Simulation summary

1. O-vacancy defect in an a-Ga-Zn-O film composition of Ga:Zn = 1:5 (atomic), simulation cell of 150 atoms, sample ID 1, Fermi level at the conduction band bottom, energies vs. ½O<sub>2</sub>: DD-PBE0 (remark: a learned potential made the glass; not checked against measurements) defect formation energy at the lowest-energy site, q = 0 3.12 eV
2. H + Hf system (two neutral atoms in free space), lowest-energy electronic solution found, head-on encounter, energy as E<sub>CM</sub>: scalar-relativistic CCSD(T) (remark: not checked against measurements; lacks spin-orbit coupling, which matters here) closest-approach distance at 1 eV 1.238 angstrom, closest-approach distance at 3 eV 1.149 angstrom, closest-approach distance at 10 eV 0.971 angstrom, closest-approach distance at 30 eV 0.761 angstrom, closest-approach distance at 100 eV 0.539 angstrom
3. InGaZnO<sub>4</sub> in the R3m structure with 6.25% F occupancy of the O positions (dopant density 3.1×10²¹ cm⁻³), crystal with Ga and Zn in separate layers, periodic array of neutral dopants, site beside 1 Ga and 3 Zn, at the undoped r2SCAN lattice, site symmetry 3m, no spin-orbit coupling: TASK on r2SCAN geometries (remark: not checked against measurements; another form is close in energy, and other methods may prefer it) number of conduction electrons per impurity atom 1
4. monoclinic hafnium oxide, La<sub>Hf</sub>, M<sub>tot</sub> = 1 μ_B at q = 0, M<sub>tot</sub> = 0 μ_B at q = -1: DD-r2SCAN configuration coordinate displacement ΔQ for the 0/-1 transition 3.71 amu^½ Å, largest shift in atomic position between the relaxed 0 and -1 charge states 0.26 angstrom